Calculated properties

With finite-field PBEsol, we obtain for those unreacted O-H bonds that were held in place (4 per cell) around the step Hf-O-H* + InMe3 → Hf-O-InMe2* + CH4 (earlier: HfCl4 binds at O-H and loses Cl as HCl, then H2O replaces the grafted group's Cl with OH, releasing HCl (three times)) on hydroxylated α-cristobalite SiO2(101) (single silanols, 4.9 OH/nm²) (1.6 nm² per periodic cell) (remark: not checked against measurements; noisy force constants; the product may have lower forms; each bond is taken as a local mode) a summed infrared intensity of their stretches (after the step, field normal to the surface) of 31 km/mol.